With rev-vdW-DF2, we obtain for the reaction CoCp2(g) + 20 H2O(g) → Co(s) + 10 CO2(g) + 25 H2(g) (remark: this method missed its lab check, putting depositions too far uphill) an electronic reaction energy ΔE_r of 7.46 eV, a Δ_rG at 200 °C, p_i = 1 bar for every gas of -3.69 eV, a Δ_rG at 300 °C, p_i = 1 bar for every gas of -5.12 eV and a Δ_rG at 400 °C, p_i = 1 bar for every gas of -6.62 eV.
With optB88-vdW//rev-vdW-DF2, we obtain for the reaction Co(iPr-amd)2(g) + 5 SiH2Cl2(g) → CoSi2(s) + 3 SiCl2(g) + 6 C2H2(g) + 4 HCN(g) + 12 H2(g) + 4 HCl(g) (iPr-amd: N,N'-diisopropylacetamidinate) (remark: this method missed its lab check, putting depositions too far uphill) an electronic reaction energy ΔE_r of 30.08 eV, a Δ_rG at 200 °C, p_i = 1 bar for every gas of 11.24 eV, a Δ_rG at 300 °C, p_i = 1 bar for every gas of 7.98 eV and a Δ_rG at 400 °C, p_i = 1 bar for every gas of 4.69 eV.